Computed values

Cl interstitial near the amorphous SiO₂/amorphous InGaZnO₄ interface, 0.1 Å from interface 2 in a-InGaZnO₄, bonded to 1 O for q = +1 and to 1 In + 1 Si for q = -1 | HSE06 (remark: one site in one model; this method missed its lab check) | a_iso (35Cl, atom with the most spin, q = 0): 77.0 MHz